DFT results

Q: What does DFT-LDA give for Sn3BaTe4 (Pm-3m) (remark: doubtful: the cell and its end members may not have kept one structure)?
A: The mixing energy relative to SnTe and BaTe in the Fm-3m structure is 85.03 meV/atom.

Task: estimate the DFT-LDA result for SnBaTe2 (P4/mmm) (remark: doubtful: the cell and its end members may not have kept one structure).
Answer: mixing energy relative to SnTe and BaTe in the Fm-3m structure 102.5 meV/atom

Task: estimate the MS-PBEl result for SnBa3Te4 (Pm-3m) (remark: doubtful: it includes the strain energy of another functional's geometry).
Answer: mixing energy relative to SnTe and BaTe in the Fm-3m structure 73.37 meV/atom